orthorhombic MoRuN2 (100) [Pnnm], 7.4 Å film
functional: DFT (PBE)
surface energy: 0.98 J/m2

trigonal ZrSeTe [P3m1]
functional: WC
density of states within about 0.2 eV of the Fermi level: 0.265 states/eV per atom
mean Fermi velocity: 4.274 10⁵ m/s

orthorhombic Cd2Zn3Se4Te (100) [Imm2], 4.2 Å film
functional: PET-MAD-S 1.6 (machine-learned potential)
surface energy: 0.31 J/m2

orthorhombic iron tetraboride
functional: r2SCAN meta-GGA
remark: doubtful: it includes the strain energy of another functional's geometry
energy of formation: -0.09 eV/atom

orthorhombic ZrCr2N3 [Fmmm]
functional: DFT (PBEsol)
density of states within about 0.4 eV of the Fermi level: 0.362 states/eV per atom
largest spin moment on one atom: 1.992 μB

ilmenite-type ZnSiO3 [R-3], neutral Zn-on-Si antisite, 40-atom cell
functional: DFT (PBE)
net spin moment of the cell: 2 μB
largest spin moment on one atom: 0.214 μB

monoclinic TaAsP (010) [C2/m], 6.7 Å film
functional: r2SCAN meta-GGA
surface energy: 1.86 J/m2

MoPt2-type VPt2 [Immm], (001) surface, 16.8 Å film
functional: WC
density of states within about 0.2 eV of the Fermi level: 1.047 states/eV per atom

HfNbC2 [P4/mmm], neutral Nb-on-Hf antisite, 32-atom cell, from the pure elements
functional: DFT (PBEsol)
defect formation energy: 0.73 eV

In2ScGaO6 [R3]
functional: DFT (PBE)
density: 6.062 g/cm³
mean distance to the nearest neighbour: 2.048 Å
lattice constant a: 5.391 Å
lattice constant c: 14.38 Å
mean distance from Sc to its 6 nearest neighbours: 2.148 Å
mean distance from Ga to its 6 nearest neighbours: 2.052 Å

orthorhombic MgZnSiO4 [Imma], boron-on-silicon substitution (B_Si), 1 in 8
functional: r2SCAN meta-GGA
net spin moment of the cell: 1 μB
largest spin moment on one atom: 0.101 μB

orthorhombic MgZn4SeTe4 (100) [Imm2], 4.4 Å film
functional: DFT (PBEsol)
remark: doubtful: it includes the strain energy of another functional's geometry
surface energy: 0.35 J/m2